First-principles data

G₀W₀@r²SCAN run on KZrSnF7 in Pmna, gap: G0W0, wavelength: 589, thickness: 500 finished: calculated Eg (G0W0, target gap for shifting the spectrum) = 7.36 eV
G₀W₀@r²SCAN run on MgCd4Se5 in No. 82 finished: calculated Eg (G0W0, target gap for shifting the spectrum) = 2.25 eV, calculated G0W0 band gap = 2.25 eV
G₀W₀@r²SCAN run on Mg4Te3Se in No. 115, gap: G0W0, wavelength: 589, thickness: 10000 finished: calculated Eg (G0W0, target gap for shifting the spectrum) = 3.93 eV
G₀W₀@r²SCAN run on InGa2N3 in No. 36 finished: calculated Eg (G0W0, target gap for shifting the spectrum) = 2.31 eV, calculated G0W0 band gap = 2.31 eV